According to SevenNet-l3i5 (machine-learned potential), RuCo2 [P-3m1] has a formation energy of 0.1 eV atom⁻¹.